First-principles data

Q: What does DFT-r2SCAN give for K$_{2}$Ba(CO$_{3}$)$_{2}$ [R$\bar{3}$m]?
A: The average electron effective mass is 0.75 m_0.

Q: What does r2SCAN+rVV10 give for C$_{16}$H$_{17}$NO [P2$_{1}$]?
A: The shear modulus is 6.6 GPa, the E is 17.0 GPa, the lateral contraction ratio ν is 0.28, the crystallographic density D$_{x}$ is 1.32 g/cm3, the inverse volume compressibility is 13.0 GPa and the universal elastic anisotropy (A$_{U}$) is 0.46.

Task: estimate the DFT-r2SCAN result for La3Ir7Zn2 [R-3m].
Answer: C11 291 GPa, C12 142 GPa, C13 118 GPa, C33 305 GPa, C44 53.5 GPa and C14 11.1 GPa

Q: What does DFT-r2SCAN give for CuCrTiS$_{4}$ [Pnma]?
A: The shortest Cu–S bond length is 2.20 Å, the shortest Cr–S bond length is 2.37 Å and the shortest Ti–S bond length is 2.38 Å.

Task: estimate the DFT-r2SCAN result for EuO(OH) [P2$_{1}$/m].
Answer: magnetization M 1.5 μB/atom

Q: What does DFT-r2SCAN give for Y3MgO [Pm-3m]?
A: The real permittivity ε′ at 633 nm is 4.6 and the imaginary relative permittivity (2nk) at 633 nm is 16.

Task: estimate the DFT-r2SCAN result for CsGaCr$_{2}$O$_{8}$ [C2/m].
Answer: average Bader charge of Cs 0.93 e, average Bader charge of Ga 2.10 e, average Bader charge of Cr 2.22 e and average Bader charge of O -0.93 e

Task: estimate the DFT-r2SCAN result for PbFCl-type EuBrF [P4/nmm].
Answer: formation energy per atom -3.3 eV atom⁻¹

Task: estimate the DFT-r2SCAN result for Hf$_{2}$Ni$_{3}$Ga$_{5}$ [Cmc2$_{1}$].
Answer: Hf 5d contribution to N(E$_{F}$) in states per eV per Hf atom 0.59, Ni 3d contribution to N(E$_{F}$) in states per eV per Ni atom 0.31, Ga 4s contribution to N(E$_{F}$) in states per eV per Ga atom 0.026 and Ga 4p contribution to N(E$_{F}$) in states per eV per Ga atom 0.21

Task: estimate the r2SCAN+rVV10 result for Rb$_{2}$SiTeSeS [C2/m].
Answer: average Bader charge of Rb 0.81 e, average Bader charge of Si 2.10 e, average Bader charge of Te -0.99 e, average Bader charge of Se -1.32 e and average Bader charge of S -1.43 e

Q: What does DFT-r2SCAN give for MgWO$_{4}$ [Pbcn]?
A: The C11 is 197 GPa, the C12 is 83.2 GPa, the C13 is 84.0 GPa, the C22 is 196 GPa, the C23 is 74.1 GPa and the C33 is 250 GPa.

Q: What does DFT-r2SCAN give for GeV$_{4}$Te$_{4}$S$_{4}$ [F$\bar{4}$3m]?
A: The electron DOS effective mass is 0.22 m_0, the effective density of states in the conduction band at 300 K is 2.7e+18 cm⁻³, the splitting between the lowest CB and the next like-spin CB is 0.37 eV, the hole eff. mass is 2.9 m_0, the hole DOS mass m$_{dh}$ is 4.0 m_0 and the effective valence band density of states (300 K) is 2e+20 cm⁻³.

Task: estimate the DFT-r2SCAN result for NaBa3RuIrO9 [P63mc].
Answer: average volume per atom 14 Å^3/atom

Q: What does DFT-r2SCAN give for DyPtP [P$\bar{6}$m2]?
A: The bare plasma frequency ω$_{pl}$ is 4.27 eV, the rms band velocity at the Fermi level is 6.03 ×10⁵ m/s, the figure of merit ρ$_{0λ}$ is 17.7 ×10⁻¹⁶ Ω m², the ħω_p,min is 4.26 eV, the highest plasma frequency ω$_{p}$ in any direction is 4.27 eV and the resistivity × MFP along the best axis is 15.4 ×10⁻¹⁶ Ω m².

Task: estimate the DFT-r2SCAN result for CaPdAu$_{5}$ [I$\bar{4}$m2].
Answer: CIELAB lightness 81, a* value 1, CIELAB b* 4 and C*$_{ab}$ 5

Q: What does r2SCAN+rVV10 give for Na$_{3}$BiCl$_{6}$ [R$\bar{3}$]?
A: The effective mass of electrons in the (001) plane is 3.3 m_0 and the m$_{e}$*[001] is 1.1 m_0.

Q: What does DFT-HSE06 give for Al$_{7}$Te$_{10}$ [R32]?
A: The calculated E$_{g}$^dir is 2.16 eV, the calculated band gap including spin-orbit coupling is 2.02 eV and the calculated minimum direct band gap with spin-orbit coupling is 2.05 eV.

Task: estimate the DFT-r2SCAN result for La$_{2}$MgZn$_{4}$Si$_{3}$ [P$\bar{4}$m2].
Answer: CIELAB lightness 78, a* value -1, CIELAB b* -2 and C*$_{ab}$ 2

Task: estimate the r2SCAN+U+rVV10 shifted to the HSE06 gap result for Tl$_{5}$CrBr$_{8}$ [Cmmm].
Answer: n (E ∥ a, λ = 589 nm) 2.10, refractive index for 589 nm light polarised parallel to the b-axis 2.10 and refractive index n in the crystallographic c direction at λ = 589 nm 2.16

Q: What does DFT-r2SCAN give for NaCr$_{2}$Se$_{4}$ [P2/m]?
A: The calculated bandgap is 0.0 eV.

Q: What does r2SCAN+U give for TiNbO$_{4}$ [Cm]?
A: The bulk modulus B is 217 GPa.

Task: estimate the r2SCAN+U result for La$_{2}$CoF$_{8}$ [C2/m].
Answer: C11 159 GPa, C12 29.6 GPa, C13 71.1 GPa, C22 172 GPa, C23 55.3 GPa and C33 116 GPa

Q: What does DFT-r2SCAN give for Zr$_{8}$ZnC$_{4}$ [I4/m] (remark: metallic, and in good metals electrons carry most of the heat)?
A: The K/G is 2.75, the longitudinal wave velocity is 5.42 km/s, the transverse elastic wave velocity v$_{t}$ is 2.68 km/s, the mean sound velocity v$_{m}$ is 3.01 km/s, the Debye temperature θ$_{D}$ is 347 K and the amorphous limit of the lattice thermal conductivity is 0.90 W m-1 K-1.

Q: What does DFT-r2SCAN give for Sc$_{3}$IrB$_{7}$ [Cmcm]?
A: The DOS at the Fermi level (SOC included) is 0.22 per eV per atom and the cohesive energy including spin-orbit coupling is 6.42 eV atom⁻¹.